Computed values

1. elementary step CH3CH2OH* → CH3CH2O* + H* on Rh(111) precovered with 1.9 cyclopentadienyl groups per nm², simulation cell of 1.57 nm² in the surface plane: r2SCAN+rVV10//rev-vdW-DF2 (remark: the same calculation in rev-vdW-DF2 missed its lab check on clean surfaces' barriers; the slab's lower magnetic state isn't used; it binds differently on the clean surface; the clean surface's cell may differ in width) energy of the transition state less that on the clean surface, both relative to the gas -0.04 eV
2. SiC (No. 216), Nb_Si at the C core of the 30° Shockley partial dislocation, Burgers vector 1/6⟨112⟩, line along ⟨110⟩, glide plane (111), core structure: glide set, with its core atoms paired along the line, one defect per 12.3 Å of line: HSE06 on r2SCAN geometries (remark: not checked against measurements) most stable charge state (at the core, Fermi level at mid-gap) 1 e, most stable charge state (in the bulk, Fermi level at mid-gap) 1 e, transition level above the bulk valence band (+1/-1, at the core) 1.75 eV
3. α-In2Se3-prototype In2S3 bilayer (top layer fourfold side up, bottom layer fourfold side down) sliding from AbBcA BaCcB to AbBcA CbAaC, biaxial strain ε = -2%, site order: bottom to top, uppercase = anion: optB86b-vdW (remark: not checked against measurements; a layer's own planes slip at some shifts, so it may keep its form only by symmetry; this method probably binds layers somewhat too strongly; a change to the β form may be easier than sliding) sliding barrier 19.29 meV per unit cell, sliding barrier per area 1.538 meV/Å²
4. WSi2 (No. 139), He(i) diffusion, highest-energy transition state of (001) in-plane migration, He neighboring 2 Si: DFT (r2SCAN) (remark: rough, from a coarse k-mesh) relaxation volume 8.8 Å³
5. the transition state of the gas-phase protolysis SiHCl3 + (CH3)3CNH2 → SiHCl2NHC(CH3)3 + HCl, singlet path: ωB97X-D3(BJ) H-Cl distance (forming bond) 1.80 Å, H-Cl Mayer bond order (forming bond) 0.37
6. aluminum–ligand bond scission Al(N(CH3)2)F2* → AlF2* + N(CH3)2* on Al/Ru-terminated RuAl(110): rev-vdW-DF2 Al-N distance in the transition state (breaking bond) 2.21 Å, magnitude of the transition state's imaginary frequency (rigid slab) 44 cm-1, net Bader charge on the adsorbate in the transition state -0.15 e, zero-point correction to the forward barrier -0.04 eV
7. NbSi2 (No. 180), substitutional B (B_Nb) in the off-centre configuration: RPBE (remark: not checked against measurements; only metastable, as the same atoms are lower as a pair) formation energy relative to that of B's most stable site (extreme Si-rich limit, where a native defect costs no energy) 0.97 eV
8. the reaction Ru(CO)5* → Ru(CO)4* + CO* on Ru(0001): rev-vdW-DF2 (remark: this method puts whole depositions too far uphill; a ligand is bound by another atom than usual) reaction energy (each species adsorbed separately) -0.22 eV
9. Al(N(CH3)2)Cp adsorbed on Al/Cu-terminated η2-CuAl(001) (axes b < c < a): rev-vdW-DF2 net Bader charge on the adsorbate -0.01 e, work function change on adsorption (one adsorbate per 1.23 nm²) -0.26 eV, highest harmonic wavenumber of the adsorbate 3137 cm-1
10. hydroxylated wurtzite ZnO(0001) with a bridging OH density of 5.6 × 10¹⁴ cm⁻², surface O atom (bonded to H and 2 Zn; accepting an H bond from O; 0.2 Å above the adsorbate-free surface's top heavy atom) beside the adsorbed product of the step O-H* + SnMe(NMe2)3 → O-SnMe(NMe2)2* + HNMe2, areal coverage of 0.92 per square nanometer: r2SCAN+rVV10 (remark: the slab has an unscreened polarization field; the product may have lower forms) bond length O-H 0.96 Å, shortest bond length O-Zn 2.07 Å, longest bond length O-Zn 2.09 Å, hydrogen-bond length from H to its acceptor (accepted from O) 2.00 Å
11. β-Si3N4 (No. 176), Ti(Si)–C(Si) center, net magnetization 1 μB (q = -1), 0 μB (q = -2), metastable geometry for q = -2: DFT (r2SCAN) (remark: it has rearranged away from the named sites) mass-weighted displacement ΔQ between the charge states (-1/-2) 5.28 amu^½ Å, largest displacement of an atom between the charge states (-1/-2) 0.60 Å
12. low-density non-crystalline InGaZnO4 (mass density 4.75 g/cm³), O atom (neighbours Zn at 1.88 Å (which has 3 O), Zn at 1.95 Å (4 O), In at 2.10 Å (3 O); 4.09 Å from the defect) at an O vacancy holding one H (charge 0; as H on metal; the missing O was bonded to 2 In and 1 Zn; nearest metals In at 2.1 Å, Zn at 2.2 Å, In at 2.4 Å, Ga at 3.1 Å and Ga at 3.8 Å): LAK on r2SCAN geometries (remark: a learned potential made the glass; it may ionize in a larger cell; this form is never the stable one in HSE06) net s spin on the atom (in its PAW sphere) 0.011 electrons, net p spin on the atom (in its PAW sphere) 0.077 electrons
13. amorphous In-Zn oxide (In:Zn = 5:1), O atom (bonded to 3 In; 3.16 Å from the defect) at an O vacancy holding one H (charge +1; as H on metal; the missing O was bonded to 3 In; nearest metals In at 1.9 Å, In at 2.0 Å, In at 2.1 Å, Zn at 3.5 Å and In at 3.5 Å): DFT (r2SCAN) (remark: such values missed their lab check; a learned potential made the glass) quadrupole coupling C_Q of ¹⁷O 5.72 MHz, field-gradient asymmetry η 0.31
14. α-cristobalite SiO2(101) with a single-silanol surface concentration of 4.9 × 10¹⁴ cm⁻², reaction O-SiH(OH)2* + H2O → O-Si(OH)3* + H2 (co-reactant's ligand exchange; following O-H* + SiH(NMe2)3 → O-SiH(NMe2)2* + HNMe2 and then O-SiH(NMe2)2* + H2O → O-SiH(NMe2)(OH)* + HNMe2 and then O-SiH(NMe2)(OH)* + H2O → O-SiH(OH)2* + HNMe2; the grafted Si is bonded to one O of the surface), periodic cell with a 1.63 nm² cross section: HSE06-D3(BJ)//r2SCAN+rVV10 with a CCSD(T) cluster correction (remark: r2SCAN+rVV10 missed its lab check on barriers; a higher saddle may lie on the way) activation barrier (from the adsorbed state) 2.12 eV, transition-state energy (relative to the separated reactants) 1.39 eV, reverse barrier (from the adsorbed products) 2.36 eV
15. ferroelectric orthorhombic HfO2, Si(Hf)–Mg(Hf) center, charge -3, spin 1/2, about C1 symmetry, nucleus: O with 1 Si at 1.68 Å and 2 Hf at 2.17 to 2.21 Å, 1.68 Å from the atom with the most spin: r2SCAN on HSE06 geometries (remark: the electron may be partly the host's own; the sign means little, as η is near 1) quadrupole coupling eQVzz/h of ¹⁷O 2.94 MHz
16. amorphous multicomponent oxide with In, Ga and Zn cations in a mole ratio of 1:3:6, O atom (bonded to 1 Ga and 3 Zn; 3.61 Å from the defect) at an O vacancy with one H 2.9 Å away (charge -1; as H on metal; the missing O was bonded to 1 Ga and 2 Zn; the metals nearest to the vacant site are Ga at 1.5 Å, Zn at 1.7 Å, Zn at 1.8 Å, Zn at 2.7 Å and Ga at 3.3 Å): DFT (r2SCAN) (remark: such values missed their lab check; a learned potential made the glass; metals trap two of the electrons, and in HSE06 such forms are almost never as stable as charge +1; the sign means little, as η is near 1) quadrupole coupling C_Q of ¹⁷O 1.30 MHz, field-gradient asymmetry η 0.95
17. Ga_i at the a-SiO2/a-InGaZnO4 interface (model no. 2), 2.3 Å into the amorphous SiO2 from interface 2, bonded to 5 O at charge +3, bonded to 1 O at charge +1, Fermi level at the VBM of amorphous InGaZnO4, against α-Ga: HISS (remark: one site in one model; not converged with the cell's size; an unsure charge correction; its depth differs with its charge; a hybrid's energy for a metal is a doubtful reference; not checked against measurements) formation energy (charge +3) -9.36 eV
18. hydroxylated α-Al2O3(0001), with 15.3 bridging OH per nm², band of the O-H stretch of OH bonded to two Al (one mode per cell) at the reacting site after the step O-SiMe3* + AlMe3 → O-AlMe2* + SiMe4 (earlier: SiMe3(NMe2) binds at O-H and loses NMe2 as HNMe2), 1.4 nm² cell: DFT (PBEsol) (remark: such values missed their lab check in r2SCAN+rVV10; the product may have lower forms) harmonic wavenumber 3755 cm-1
19. the transition state of the gas-phase ligand exchange Mo(CH2CHCH2)4 + AlH3 → MoH(CH2CHCH2)3 + AlH2(CH2CHCH2), singlet path, step 1 of 2: ωB97X-D3(BJ) Mo-C distance (bond that the reaction breaks) 2.34 Å, Mo-C Mayer bond order (bond that the reaction breaks) 1.14, Al-H distance (bond that the reaction breaks) 1.60 Å, Al-H Mayer bond order (bond that the reaction breaks) 0.88, Mo-H distance (bond that the reaction forms) 3.98 Å, Mo-H Mayer bond order (bond that the reaction forms) 0.00
20. Cu2Al3 (P-3m1), off-center N on Cu's site: DFT (PBEsol) (remark: not checked against measurements; a lower pair with a displaced host atom isn't counted) formation energy relative to that of N's most stable site (extreme Cu-rich limit, where a native defect costs no energy) 0.09 eV
21. wurtzite GaN, Li(i)–Fe(Ga) center, charge +1, spin 5/2, about Cs symmetry, nucleus: Fe with 4 N at 1.96 to 1.99 Å, part of the defect and with the most spin: PBEsol on HSE06 geometries net spin on the atom (in its Voronoi cell) 3.834 electrons
22. HfZrO4 (No. 7), Y(Hf)–F(O) center, polar orthorhombic phase, Hf and Zr in alternate (001) planes, charge -1, spin 1/2, on the O site with 1 Hf and 2 Zr at a mean 2.11 Å, about C1 symmetry, nucleus: F with 2 Zr at 2.18 to 2.23 Å and 1 Y at 2.32 Å, part of the defect, 2.18 Å from the atom with the most spin: PBEsol on HSE06 geometries (remark: this charge is never the stable one; in a test radical the isotropic part was over 25% off the all-electron value) isotropic ¹⁹F hyperfine coupling a -0.28 MHz, axial ¹⁹F hyperfine coupling b (A∥ = a + 2b) 6.36 MHz
23. amorphous In-Ga-Zn oxide (In:Ga:Zn = 2:1:3), Ga atom (bonded to 4 O at 1.82 to 1.90 Å) (the lower in coupling of 2 such), defect-free, quenched sample 7: LAK on r2SCAN geometries (remark: such values missed their lab check; a learned potential made the glass) quadrupole coupling C_Q of ⁷¹Ga -14.4 MHz
24. a-GaZnO (Ga:Zn = 2:1), Ga atom (bonded to 4 O; 3.91 Å from the defect) at interstitial H (charge -1; as a hydroxyl; nearest metals Ga at 2.5 Å, Ga at 2.7 Å, Ga at 3.1 Å, Ga at 3.3 Å and Ga at 3.3 Å): DFT (r2SCAN) (remark: not checked against measurements; a learned potential made the glass; metals trap two of the electrons; includes a lasting rearrangement of the glass; without the cell's charged background, about 0.2 eV higher per unit of positive charge; with the core hole its sign may differ) initial-state Ga 1s binding-energy shift (relative to its element's mean in the defect-free film) -0.15 eV, initial-state Ga 1s binding-energy shift (relative to the same atom without the defect) 0.03 eV
25. oxidation of the Si-Si bond in the silicon cluster model SiH2(SiH3)-SiH3 by H2O2 in aqueous solution, 1 mol/L etchant, direct one-step oxidation, no extra explicit H2O: r2SCAN-D4/SMD//B3LYP-D4 (remark: this method missed its lab check) Gibbs energy of the reactant complex relative to the separated reactants (25 °C) 26.0 kJ/mol, Gibbs energy of the transition state relative to the separated reactants (2 Si-O bonds form, Si-Si breaks and O-O breaks, 25 °C) 155.0 kJ/mol, Gibbs energy of the product complex relative to the separated reactants (25 °C) -463.8 kJ/mol
26. Ta_Si in ScSi(010) (Sc-terminated, site depth 2.1 Å), unit-cell axes c < a < b, Ta not retained on the lattice site: RPBE on rescaled rev-vdW-DF2 geometries (remark: the same calculation in rev-vdW-DF2 missed its lab check on pure metals; a host atom moved far off its site) substitution energy (Ta taken from solid Ta, Si returned to solid Si) 3.12 eV
27. gaseous SbO2(OH), name: hydroxodioxoantimony: G0W0@ωB97X-D3(BJ)//ωB97X-D3(BJ) (remark: not checked against measurements) binding energy of occupied level 8 (counted from the highest, with levels of like energy grouped) 19.4 eV, binding energy of occupied level 9 (counted from the highest, with levels of like energy grouped) 29.1 eV, binding energy of occupied level 10 (counted from the highest, with levels of like energy grouped) 32.4 eV
28. monoclinic ZrO2, F(i)–Al(Zr) center, charge -1, spin 1/2, about C1 symmetry, nucleus: Zr with 7 O at 2.09 to 2.29 Å and 1 F at 2.15 Å, 2.21 Å from the atom with the most spin: r2SCAN on HSE06 geometries (remark: this charge is never the stable one; the isotropic part lacks core polarization; in a test radical the isotropic part was over 25% off the all-electron value) axial ⁹¹Zr hyperfine coupling b (A∥ = a + 2b) 0.74 MHz
29. dissociation of adsorbed SiH2Cl2 into SiHCl2* and H* on the Ru/Si-terminated (110) surface of CsCl-type RuSi at a Cl precoverage of 7.2 nm⁻², simulation cell of 0.97 nm² in the surface plane: harmonic transition-state theory on RPBE//rev-vdW-DF2 (remark: the layer rearranges into a higher form than its reference, and a lower one may exist; an adsorbed state may be short-lived; the surface itself rearranges) log10 of the backward rate constant in s⁻¹ (300 °C, per site at unit coverages) 11.9
30. a-InZnO (In:Zn = 1:2), O atom (bonded to 3 In and 1 Zn; 3.23 Å from the defect) at interstitial H (charge +1; as a hydroxyl; nearest metals Zn at 2.4 Å, Zn at 2.5 Å, Zn at 2.6 Å, Zn at 2.7 Å and In at 2.7 Å): DFT (r2SCAN) (remark: such values missed their lab check; a learned potential made the glass; the sign means little, as η is near 1) quadrupole coupling C_Q of ¹⁷O -1.47 MHz, field-gradient asymmetry η 0.94
31. wz-GaN:Zn,Ge with 12.5% Zn and 12.5% Ge as percentages of all cation sites, zero pressure, one Ga36Zn6Ge6N48 SQS: DFT-LDA (remark: not checked against measurements) static permittivity perpendicular to c (at fixed strain) 10.31, static permittivity along c (at fixed strain) 11.39
32. wurtzite AlN (No. 186), H(i)–Mg(Al) center, charge +1, spin 1/2, about Cs symmetry, nucleus: N with 3 Al at 1.85 to 1.88 Å and 1 Mg at 1.98 Å, 3.29 Å from the atom with the most spin, mean of 2 alike: r2SCAN on HSE06 geometries quadrupole coupling eQVzz/h of ¹⁴N 0.56 MHz, net spin on the atom (in its Voronoi cell) 0.070 electrons